Simulation summary

Lu2AsTe (P6_3/mmc, no. 194) by r2SCAN+rVV10 => degree of current spin polarization (negative when minority-spin dominated) 0.00 %, rms electron velocity at the Fermi level 5.76 10⁵ m/s, minimum directional plasma frequency 1.30 eV, ρλ 21.0 10⁻¹⁶ Ω m², ρλ figure of merit along the optimum axis 14.7 10⁻¹⁶ Ω m², (ρλ)_max (worst axis) 148.2 10⁻¹⁶ Ω m²
SnCuTi (P6_3mc, no. 186) by r2SCAN+rVV10 => degree of current spin polarization (negative when minority-spin dominated) 0.00 %, rms electron velocity at the Fermi level 2.62 10⁵ m/s, minimum directional plasma frequency 1.37 eV, ρλ 33.6 10⁻¹⁶ Ω m², ρλ figure of merit along the optimum axis 16.9 10⁻¹⁶ Ω m², (ρλ)_max (worst axis) 66.7 10⁻¹⁶ Ω m²